First-principles data

DFT-r2SCAN gives Cs2SeF2Cl4 (space group I4/mmm) (+2.25% uniaxial strain along [110]) (remark: without LO-TO splitting) a highest-frequency Γ mode without LO–TO splitting of 452 cm⁻¹.
PET-OMat-S (machine-learned potential) gives Mg2Cd5STe6 (space group R3m) a B0 of 36 GPa.
DFT-r2SCAN gives NaLuBi2O6 (space group R3) a volume of 14.7 Å^3/atom.
DFT-r2SCAN predicts that Cd4MgZnSe5Te (space group Cm) has an electron band mass of 0.12 m0.
OFR2 gives HfPtAg (space group I4mm) a volume of 17.3 Å^3/atom.
DFT-r2SCAN predicts that CdHg3Se4 (space group I-42m) has a volume of 29.4 Å^3/atom.
DFT-r2SCAN gives Ti2Cr (space group Cmcm) a DOS near EF (about ±0.2 eV) of 1.304 states/eV per atom.
DFT-PBEsol predicts that Zr8Pt2AgAu (space group I4/mmm) (-0.8% biaxial strain in the (100) plane) has a volume of 19.9 Å^3/atom.
PET-OMat-S (machine-learned potential) gives CdBe4S2Se3 (space group Imm2) (+1.5% uniaxial strain along [010]) a volume of 18.3 Å^3/atom.
DFT-r2SCAN predicts that ScSbSe (space group P4/nmm) (+1.5% uniaxial strain along [001]) has an average strain perpendicular to the loading direction of -0.189 %.
MACE-MPA-0 (machine-learned potential) gives NaGaSe2O8 (space group C2/m) (remark: without LO-TO splitting) a highest-frequency Γ mode without LO–TO splitting of 917 cm⁻¹.
AM05 predicts that AlLa (space group Pm-3m) has a DOS near EF (about ±0.2 eV) of 0.418 states/eV per atom, a Fermi velocity averaged over the Fermi surface of 4.227 10⁵ m/s, a Drude plasma energy ħω_p averaged over directions of 3.080 eV and a direction-averaged resistivity scaling figure of merit (ρ0λ) of 33.40 10⁻¹⁶ Ω m².